Simulation summary

When AlNb3C2 [P6_3/mmc] is calculated with r2SCAN, the ρ_ph(300 K) along the best-conducting direction (r2SCAN) is 51.08 micro-ohm cm.
We ran r2SCAN on SnAgY [P6_3mc] and found that its ρ_ph(300 K) along the best-conducting direction (r2SCAN) is 25.12 micro-ohm cm.
We ran r2SCAN on Ta4C3 [R3m] and found that its ρ_ph(300 K) along the best-conducting direction (r2SCAN) is 57.68 micro-ohm cm.
We ran r2SCAN on AlZr4N3 [P63/mmc] and found that its ρ_ph(300 K) along the best-conducting direction (r2SCAN) is 57.79 micro-ohm cm.